DFT results

crystal, space group, functional, real relative permittivity (n² − k²) at 633 nm, "optical dielectric constant (imaginary part, 633 nm)"
La2NiGaSi2, Imm2, DFT (r2SCAN), 5.8, 16
LaY2S4, Cmcm, DFT (r2SCAN), 3.1, 1.3
ordered RhSn0.25Si0.75, Pm, DFT (r2SCAN), 16, 18
ScCu3Al2, P6_3/mmc, DFT (r2SCAN), -4.3, 22
MnRuRhSn, F-43m, DFT (r2SCAN), 7.7, 18
Fe2Rh, Cmcm, DFT (r2SCAN), 2.4, 24
VCoB, Cmcm, DFT (r2SCAN), 3.8, 23
Zr5Ge2Te2, Cmce, DFT (r2SCAN), 0.18, 16
CrFe8, I4/mmm, DFT (r2SCAN), -0.51, 26
Sr2Pt6GaGe, C2/m, DFT (r2SCAN), 1.6, 19
Ca2Ni3IrSb4, P-4m2, DFT (r2SCAN), -2.4, 11
Sc4HfRu, P4/mmm, DFT (r2SCAN), -2.4, 13
Ca2AgAu4Si3, P-4m2, DFT (r2SCAN), -6.0, 14
LaYCoCu, Amm2, DFT (r2SCAN), -3.0, 18
Zr3Ni2PdAl3, P-62m, DFT (r2SCAN), 2.0, 31
Ba3Pd2Sb4, C2/m, r²SCAN+rVV10, 5.1, 14
ErBe13, Fm-3c, DFT (r2SCAN), 4.0, 17
CoIrTe6, R-3, DFT (r2SCAN), 5.1, 29
Bi3OTe3, P6_3/m, r²SCAN+rVV10, 17, 9.2
LiMg4PdAu2, R-3m, DFT (r2SCAN), -13, 7.0
Hf2Pd3Au, P4mm, DFT (r2SCAN), 7.1, 7.2
Ta2NbSe6, C2/m, r²SCAN+rVV10, 0.46, 12
Rb3CoAg2H9, R-3m, DFT (r2SCAN), 3.5, 2.1
Sc4Ag3Au2, P-3m1, DFT (r2SCAN), -6.0, 10
Mg2In2Bi, P-1, r²SCAN+rVV10, -25, 29
InGaSn, Fmmm, DFT (r2SCAN), -45, 24
Sc6Ge2BiTe3, C2/m, DFT (r2SCAN), 5.4, 14
PdTeS, C2/m, DFT (r2SCAN), -2.7, 15
LuCu6O8, Fm-3m, DFT (r2SCAN), 2.7, 5.0
SrCu3Ge2, C2/m, DFT (r2SCAN), -3.6, 14
Mg3Au4In4, Immm, DFT (r2SCAN), -27, 16
CrMnIr2, P4/mmm, DFT (r2SCAN), 12, 36